r²SCAN molecular dynamics predicts that one impact of a neutral 25 eV Ar atom on α-quartz SiO2(0001) with 9.7 geminal silanols per nm², after adding 2.8 HF per nm² (incident along the normal, aimed at a point 0.1 Å from the highest Si atom, on a line that passes 1.57 Å from H 1.6 Å above the top and 1.78 Å from O 1.6 Å above the top, slab at 0 K, depths below the host's highest atom, negative above it) (remark: the total energy wasn't well conserved; one trajectory, not a mean) has a substrate kinetic energy E_k at 1.2 fs of 0.00 eV, a substrate kinetic energy E_k at 7.1 fs of 0.00 eV, a substrate kinetic energy E_k at 13 fs of 0.02 eV, a substrate kinetic energy E_k at 19 fs of 0.33 eV, a substrate kinetic energy E_k at 25.2 fs of 1.40 eV and a substrate kinetic energy E_k at 31.6 fs of 2.46 eV.
r²SCAN molecular dynamics predicts that one impact of a neutral 50 eV Ar atom on restructured bare β-Si3N4(0001) surface (off-normal angle 55°, line of incidence missing N at 0.5 Å below the top by 0.82 Å and Si at 1.9 Å below the top by 1.53 Å, substrate at 0 K, z measured downward from the highest host atom, z < 0 above) (remark: one trajectory, not a mean) has a substrate kinetic energy E_k at 25.9 fs of 0.03 eV, a substrate kinetic energy E_k at 30.2 fs of 0.31 eV, a substrate kinetic energy E_k at 42.1 fs of 12.91 eV, a substrate kinetic energy E_k at 43.4 fs of 14.92 eV, a substrate kinetic energy E_k at 56.7 fs of 23.90 eV and a substrate kinetic energy E_k at 87.2 fs of 14.84 eV.